r2SCAN predicts that NaLiSi2 in C2/c has an E_form of -0.11 eV per atom.

r2SCAN gives strontium bismuth scandium oxide (Sr₂BiScO₆) in P2₁/c, No. 14 an E_form of -2.68 eV per atom.

r2SCAN+D3 gives strontium mercury tantalum oxide (Sr₂HgTaO₆) in P1̄, No. 2 an E_form of -2.50 eV per atom.

r2SCAN predicts that lithium calcium iron arsenide (LiCaFeAs₂) in Cccm, No. 66 has an E_form of -0.76 eV per atom.